First-principles data

With r2SCAN+rVV10 on rescaled rev-vdW-DF2 geometries, we obtain for a layer of atomic N on the Al/Sc-terminated Al3Sc(111) surface (N coverage of 4.6 atoms/nm²) (remark: the same calculation in rev-vdW-DF2 missed its lab check on pure metals) a mean adsorption energy per N atom (N taken from gaseous NH3 minus 3/2 H2, negative if exothermic) of -0.66 eV.